We ran r2SCAN ΔSCF on a Hf atom (bonded to 5 O at 1.99 to 2.19 Å and 1 Al at 3.22 Å; 2.4 Å into the amorphous HfO2 from the electrode's outer plane) in a stack of amorphous HfO2 film with Ti3AlC(001) top and bottom electrodes (remark: atoms' shifts narrowly missed their lab check; one small model of the interface; the stack's own moments are left out; a final state screened by an electron from the metal, up to 1 eV under the poorly screened one; the oxide's binding energies are probably too high) and found that its ΔBE (Hf 4f, Fermi-referenced solid minus vacuum-referenced HfF4 gas) is -8.93 eV. We ran r2SCAN+rVV10//rev-vdW-DF2 on the CN adlayer on the Si-terminated ZrSi2(021) surface (c < a < b) (0.92 nm² cell) (remark: not checked against measurements; lies above a mixture of thinner and denser layers in rev-vdW-DF2) and found that its ΔEf per adsorbate at θ = 4.4 nm⁻² (ref. CH4(g), NH3(g), H2(g)) is 2.42 eV and its ΔEf per adsorbate at θ = 6.6 nm⁻² (ref. CH4(g), NH3(g), H2(g)) is 2.60 eV. When the reaction CH3(g) + H* → CH4(g) (abstraction by a radical) at a surface Si atom on H-covered 4H-SiC(0001) (0.98 nm² cell) is calculated with transition-state theory on rev-vdW-DF2//r2SCAN+rVV10 (remark: r2SCAN+rVV10 missed its lab check on barriers), the log10(rate/s⁻¹) per free site from the gas at 1 Torr, 1100 °C is 4.5, the log10(rate/s⁻¹) per free site from the gas at 1 Torr, 1350 °C is 4.6 and the log10(rate/s⁻¹) per free site from the gas at 1 Torr, 1600 °C is 4.7. We ran ωB97M-V//ωB97X-D3(BJ) on the gas-phase dissociative electron attachment e⁻ + MoO2Cl2(SMe2) → MoO2Cl(SMe2) + Cl⁻ (remark: not checked against measurements) and found that its 0 K thermochemical threshold energy is -0.37 eV. When the reaction Hf(NEtMe)4 → Hf(NEtMe)3* + NEtMe* (dissociative adsorption) on β-Si3N4(0001), bare (1.50 nm² cell) is calculated with r2SCAN+rVV10 (remark: not checked against measurements; other bonds change too), the product energy referenced to the separated reactants is -5.98 eV. When the gas-phase reaction SiCl3(iPr-amd) → SiCl3 + iPr-amd (iPr-amd: N,N'-diisopropylacetamidinato) is calculated with PBE0-D3(BJ) (remark: not checked against measurements), the bond dissociation enthalpy (BDE) at 298 K is 401.5 kJ mol⁻¹ and the entropy of reaction, ΔS_rxn (T = 298 K, P = 1 bar) is 218 J/(mol K). We ran r2SCAN on a Zn atom (bonded to 4 O at 1.95 to 2.05 Å) in amorphous gallium zinc oxide with an atomic Ga:Zn ratio of 1:2 (defect-free, quenched sample 1) (remark: such values missed their lab check; a learned potential made the glass; the sign means little, as η is near 1) and found that its C_Q (e²qQ/h) of ⁶⁷Zn is -20.1 MHz and its quadrupolar asymmetry parameter ηQ is 0.97. When H3O⁺-assisted hydrolysis of Si(CH3)(OH)2–NHSiH3 (a cluster mimicking SiCN) at the Si–N bond in water (3 further explicit waters, etchant at 1 mol/L, associative path) is calculated with r2SCAN-D4/SMD//B3LYP-D4 (remark: this method missed its lab check; the change with temperature is unreliable; ωB97M-V's Si-N barriers are far below those from measured etch rates), the common logarithm of the transition-state theory (TST) rate per bond per second in 1 molar etchant at 80 °C is 5.0 and the common logarithm of the transition-state theory (TST) rate per bond per second in 1 molar etchant at 160 °C is 4.5.